Simulation summary

LuFeTe3 (Pm-3m) was studied in PET-OMat-S (machine-learned potential) (remark: without LO-TO splitting), where its top zone-centre optical mode equals 198 cm^-1.
GaAlSb2 (P-4m2, No. 115) was studied in DFT-PBE, where its lowest q = 0 optical phonon frequency ν_opt (minus sign if imaginary) equals 58.87 cm^-1.
Within DFT-PBEsol, PdAu (R-3m, No. 166) (+0.5% biaxial strain in the (0001) plane) is found to have an average volume per atom of 16.0 Å³ per atom.
Within DFT-r2SCAN, YSc2Ga2N5 (Imm2, No. 44) (+1.6% uniaxial strain along [001]) is found to have an average volume per atom of 11.5 Å³ per atom.